Calculated properties

| Formula | Case | Theory | Remark | Adsorption energy E_ads (negative = exothermic) [eV] |
|---|---|---|---|---|
| CO on the hydroxylated (-111) facet of monoclinic-phase ZrO2 bearing 4.5 bridging OH nm⁻² | coverage 0.75 per nm², intact | r2SCAN+rVV10 | not checked against measurements | -0.51 |